1. Hf3Ge2 (P4/mbm), -2.4% biaxial strain in the (001) plane: HSE06 density of states within about 0.2 eV of the Fermi level 0.456 states/eV per atom, energy relative to the unstrained cell 21.99 meV/atom, mean in-plane stress, positive in tension -7.922 GPa